Simulation summary

Mg2PdPt5 (Pbam) was studied in r2SCAN, where its hyperbolic window width equals 0.00 eV and its mean imaginary dielectric constant ε₂ due to interband transitions at wavelengths of 800 to 2500 nm equals 37.